Computed values

DFT-PBE gives a Co2Fe2Mn(001) slab (C2/m) (4.5 Å thick film) an E_vac − EF of 4.2 eV.

DFT-PBE predicts that the (001) surface of B20 NiSi (P213) (4.5 Å film) has an E_vac − EF of 4.7 eV. As measured, NiSi (Pnma) has a work function of 4.84 eV (approximate value).

DFT-r2SCAN predicts that a CoGePtSi(100) slab (P21) (14.4 Å thick film) has an E_vac − EF of 4.8 eV.

DFT-PBEsol gives a neutral Te-site vacancy (4-fold site) in a sheet of LaTe3 (32-atom simulation cell) an E_vac − EF of 5.4 eV.

DFT-r2SCAN gives the (100) surface of Ti3Pt2NiGe3 (I-4m2) (8.3 Å film) an E_vac − EF of 4.2 eV.

DFT-PBE gives the (10-10) surface of PtPdSi (P-62m) (22.4 Å film) an E_vac − EF of 4.8 eV.

DFT-r2SCAN predicts that a (100)-oriented slab of CoF4Mn (~10 Å slab cut parallel to {110} of the tetragonal parent structure, with Br occupying the outermost F sites) has an E_vac − EF of 5.3 eV.

DFT-PBEsol predicts that a Sc2SeTe2(11-20) slab (P-6m2) (6.5 Å thick film) has an E_vac − EF of 4.2 eV.

PBE+rVV10L predicts that a TiSi2-type Ge2Ti(010) slab (8.7 Å thick film) has an E_vac − EF of 4.5 eV.

DFT-PBE predicts that a Nb2Se3(010) slab (P21/m) (3.4 Å thick film) has an E_vac − EF of 4.6 eV.

optB88-vdW gives a (10-10)-oriented slab of PtTe2 (around 14 angstroms thick, outermost tellurium swapped out for sulfur) an E_vac − EF of 5.7 eV.

DFT-r2SCAN predicts that a C2TaV(110) slab (P4/mmm) (4.4 Å thick film) has an E_vac − EF of 3.5 eV.